Simulation summary

* ScHfN<sub>2</sub> (P4/nmm, no. 129), (001) facet, sites: 1: RPA, on RPBE's structures ΔE_H* (RPA) -0.31 eV
* Cu<sub>3</sub>Si<sub>2</sub> (R-3m, no. 166), point defect H<sub>i</sub>: r2SCAN meta-GGA H-induced change in net cell magnetic moment (one atom added) 0.00 Bohr magnetons
* Al8CdGa8Mg6MnO32 (P1): PBE0 (remark: the magnetic order is undecided) maximum on-site magnetic moment 4.16 Bohr magnetons, magnetic polarization J 0.11 T
* Hf<sub>2</sub>O<sub>3</sub>(OH)<sub>2</sub> (P2<sub>1</sub>/c, no. 14), (100) facet: r2SCAN meta-GGA E<sub>vac</sub> − E<sub>VBM</sub> 7.2 eV